r2SCAN gives Hf-doped InGaZnO4 (R3m, 11.1% of Ga sites substituted, 1.4×10²¹ cm⁻³) (crystal with Ga and Zn in separate layers, periodic array of neutral dopants, at the undoped r2SCAN lattice, site symmetry m) (remark: not checked against measurements; the cell's shape limits the site symmetry) a mean nearest-neighbour distance of hafnium of 1.999 angstrom, a shortest Hf nearest-neighbor distance of 1.966 angstrom, a d_max(Hf–NN) of 2.054 angstrom, a distance of Hf from the ideal lattice position of 0.02 angstrom and a mean radius R_1 of the replaced atom's first coordination shell in the dopant-free host of 1.932 angstrom.
r2SCAN predicts that rhombohedral (R3m) InGaZnO4 in which 6.25% of the Ga is replaced by Hf ([Hf] = 7.7×10²⁰ cm⁻³) (crystal with Ga and Zn in separate layers, periodic array of neutral dopants, at the undoped r2SCAN lattice, site symmetry 3m) (remark: not checked against measurements) has a mean nearest-neighbour distance of hafnium of 2.002 angstrom, a shortest Hf nearest-neighbor distance of 1.970 angstrom, a d_max(Hf–NN) of 2.057 angstrom, a distance of Hf from the ideal lattice position of 0.01 angstrom and a mean radius R_1 of the replaced atom's first coordination shell in the dopant-free host of 1.932 angstrom.